Calculated properties

[r2SCAN+rVV10] GeSiBr (101̄1) (space group P3̄m1, no. 164): surface formation energy = 0.83 J m-2
[r2SCAN meta-GGA] ZnBe₄Se₅ (space group I4̄m2, no. 119): average volume per atom = 18.2 A^3/atom
[a learned potential, on a structure that the potential relaxed and DFT didn't] Sc₂NbCO₂ (space group I4/mmm, no. 139): volume of the MLFF-optimized structure without DFT optimization = 11.06 A^3/atom, MLIP formation energy (MLIP-relaxed structure, no DFT relaxation) = -2.329 eV/atom, ΔE_MLIP vs. competing phases (MLIP-relaxed, not DFT-relaxed) = 203 meV/atom
[Boltzmann equation in r2SCAN] Cs₂Se₂S (space group Pmc2₁, no. 26): mean ratio of phonon line width to phonon frequency at 300 K (DFT-BTE, r2SCAN) = 14.70 %
[r2SCAN+rVV10] wurtzite zinc monoselenide: B0 = 67 GPa; vs expt.: ZnSe (zincblende, F-43m): bulk modulus = 62 GPa (ultrasonic)
[r2SCAN+rVV10] AlTe (space group P63/mmc): average volume per atom = 31.4 A^3/atom
[Boltzmann equation in the hybrid HSE06] irarsite (IrAsS) (space group P2₁3, no. 198), temperature: 300: κl,avg (HSE06, T = 300 K) = 46.3 W/m-K, LTC in the most thermally resistive direction at 300 K from the phonon Boltzmann equation at the HSE06 level = 46.35 W/m-K, κph anisotropy ratio (max/min, 300 K, HSE06-BTE) = 1.00, average phonon linewidth as a percentage of frequency at 300 K from a BTE calculation at the HSE06 level = 0.16 %, relative coherence contribution to the lattice thermal conductivity at 300 K (BTE, HSE06) = 0.13 %
[r2SCAN+rVV10] Na₃BiSe₃ (space group P2₁3, no. 198): density = 4.88 g/cm3, decomposition energy ΔEd (compound minus competing phases) = 26 meV/atom, atomisation energy per atom = 3.01 eV/atom
[r2SCAN meta-GGA] HfZrTa₄Nb₄ (space group P4/m, no. 83): density = 12.02 g/cm3, decomposition energy ΔEd (compound minus competing phases) = 64 meV/atom, atomisation energy per atom = 6.88 eV/atom, density of states at the Fermi energy = 1.42 per eV per atom
[r2SCANh] ordered Cd₀.₅Zn₀.₅I₂ (space group I4̄, no. 82): total magnetic moment per atom = 0.00 μB/atom
[r2SCAN+rVV10] BiTe₄ (011̄2) (space group R3̄m, no. 166): surface formation energy = 0.31 J m-2
[r2SCAN meta-GGA] RbTcN₂ (space group Cmce, no. 64), spin-orbit: if heavy: ωln = 24.8 meV, λ × mean-squared phonon energy from r2SCAN (SOC correction included, if any) = 481 meV²
[r2SCAN+rVV10] ZrNb5In2 (space group P-4m2): density = 8.54 g/cm3, decomposition energy ΔEd (compound minus competing phases) = 89 meV/atom, atomisation energy per atom = 5.71 eV/atom, density of states at the Fermi energy = 1.31 per eV per atom
[Boltzmann equation in PET-MAD, on a structure that the potential relaxed and DFT didn't, with F's mass set to 126.9] Lu₂Br₅F (space group C2, no. 5), temperature: 300, mass of: F, mass: 126.9: relative coherence contribution to the lattice thermal conductivity at 300 K (BTE, machine-learned potential, mass of one element modified) = 14.94 %, MLP-BTE ratio of four-phonon to total scattering for heat-conducting modes at T = 300 K, with the mass of one atomic species altered = 22.7 %, phonon MFP at 50% κL accumulation at 300 K from the MLIP-based BTE with the atomic mass of one element modified = 25.8 nm, a-axis lattice thermal conductivity at 300 K (BTE, machine-learned potential, atomic mass of one element modified) = 0.62 W/m-K, κph,b (300 K, BTE with an ML potential, modified mass for one atomic species) = 0.54 W/m-K, c-axis κL at 300 K (MLIP, phonon BTE, one element's mass modified) = 0.54 W/m-K
[r2SCAN+rVV10] Li2CaSe2 (space group P-3m1): B0 = 44 GPa
[HSE06 hybrid DFT] Cu₃TaTe₂Se₂ (space group F4̄3m, no. 216): formation energy per atom = -0.53 eV/atom
[a learned potential, in random cells that it relaxed and DFT didn't] Sc₂SiS (space group I4₁/amd, no. 141), pair: S Si: E_ord (MLIP energies, cells relaxed with the MLIP and not DFT) = 30 meV/atom
[r2SCAN meta-GGA] TiTa₂W (space group Fm3̄m, no. 225) (remark: the magnetic order is undecided): highest magnetic moment on any atom = 0.68 Bohr magnetons, Js = 0.00 T, magnitude of the spin polarisation of the Fermi-level density of states = 0.00 %, energy by which FM order is favored over the best competing order = -1.4 meV per magnetic atom
[r2SCAN+D4] TaNbSi₄P₈ (001) (space group Pm, no. 6): surface formation energy = 0.14 J m-2
[r2SCAN+U with independent particles and r2SCAN+U's gap] Sr₂La₂TaNbV₂O₁₂ (space group Pc, no. 7), gap: own, wavelength: 589, thickness: 30: variation of the optical absorption onset with polarisation = 0.05 eV, α(589 nm) = 12.77 per μm, maximum theoretical power conversion efficiency (PCE) of a solar absorber layer 30 nm thick = 13.5 %, ε∞ (IPA) = 6.66
[r2SCAN meta-GGA] ScSbS₃ (022̄1) (space group R3c, no. 161): surface formation energy = 0.50 J m-2
[r2SCAN meta-GGA] MgZr₂N₃ (space group I4/mmm, no. 139): formation energy per atom = -1.72 eV/atom
[r2SCAN+rVV10] Ca₃SiO₄I₂ (space group P1̄, no. 2): total magnetic moment per atom = 0.00 μB/atom
[HSE06 hybrid DFT] Ca₅IBr₄F₅ (space group P4/n, no. 85): computed direct band gap = 6.19 eV, computed band gap with SOC = 5.93 eV